DFT results

reactant complex of the gas-phase insertion MoCp2Cl2 + SiH2 → Mo(SiH2Cl)Cp2Cl, singlet | PBE0-D3(BJ)//ωB97X-D3(BJ) (remark: not checked against measurements) | ΔH_298 with respect to the isolated reactants: -116.6 kJ/mol
the reactant complex of the gas-phase protolysis Mo(OH)Cl4 + H2O → Mo(OH)2Cl3 + HCl, doublet | PW6B95-D3(BJ)//ωB97X-D3(BJ) (remark: not checked against measurements) | ΔH_298 with respect to the isolated reactants: -53.8 kJ/mol